Mg2GeSiO6 [R3, #146], neutral O vacancy defect (site 2 of 2), 40-atom supercell, referenced to the pure elements by MS2 (remark: doubtful: it includes the strain energy of another functional's geometry) → formation enthalpy 5.2 eV
ordered MgSe0.5Te0.5 [Pmn21, #31], neutral Mg vacancy defect (next to 1 Se and 3 Te), 32-atom supercell, referenced to the pure elements by LDA (remark: doubtful: it includes the strain energy of another functional's geometry) → formation enthalpy 4.1 eV
intermetallic Ag3Zn [Pm-3m, #221], neutral Ag vacancy defect, 32-atom simulation cell, Ag-rich chemical potentials by revPBE+D3(BJ) (remark: doubtful: it includes the strain energy of another functional's geometry) → formation enthalpy 1.3 eV
InBPSb [R3m], neutral B vacancy, 28-atom cell, from the pure elements by r²SCAN → formation enthalpy 1.0 eV
zinc germanium nitride (ZnGeN2) [R-3m, #166], neutral O interstitial defect, 28-atom supercell, referenced to the pure elements by SevenNet-0+D3(BJ) (machine-learned potential) → formation enthalpy 0.2 eV
SbSI [Pnma], neutral S interstitial, 24-atom cell, from the pure elements by PET-OMat-S+D3(BJ) (machine-learned potential) → formation enthalpy 1.2 eV
Zn6SSe3Te2 [P3m1, #156], neutral Zn vacancy defect (site 5 of 6), 36-atom supercell, referenced to the pure elements by vdW-DF-cx (remark: doubtful: it includes the strain energy of another functional's geometry) → formation enthalpy 3.1 eV
ordered W0.125Mo0.875N [Cm, #8], neutral Mo vacancy defect (site 4 of 5), 32-atom supercell, referenced to the pure elements by SCAN (remark: doubtful: it includes the strain energy of another functional's geometry) → formation enthalpy 1.0 eV
In2Ga2AlAs5 [Cm], neutral As interstitial, 30-atom cell, from the pure elements by PBE+D3(BJ) (remark: doubtful: it includes the strain energy of another functional's geometry) → formation enthalpy 2.8 eV
ordered Ta0.4Nb0.6N [P-6m2, #187], neutral B interstitial defect, 40-atom supercell, referenced to the pure elements by GGA-PBEsol → formation enthalpy 4.9 eV
orthorhombic barium indate, neutral In vacancy defect (4-fold site), 36-atom supercell, referenced to the pure elements by SevenNet-l3i5 (machine-learned potential) → formation enthalpy 6.1 eV
Ti2HfCN2 [P-3m1, #164], neutral Hf vacancy defect, 24-atom supercell, referenced to the pure elements by LAK (remark: doubtful: it includes the strain energy of another functional's geometry) → formation enthalpy 1.8 eV